First-principles data

PBE run on Sc6GaC2Bi [#123] finished: calculated electronic band gap = 0.00 eV
PBEsol run on CsLuScCAs [Pmm2] finished: volumetric mass density = 4.855 g/cm3, mean nearest-neighbor separation = 2.599 Å
PBEsol run on CaV2O6 (calcium vanadium oxide) [#12], ε_[001] = -1%, uniaxial finished: cell volume per atom = 14.5 Å^3/atom
PBE run on Cr2Mn3B2 (chromium manganese boride) [#15] finished: cell volume per atom = 9.5 Å^3/atom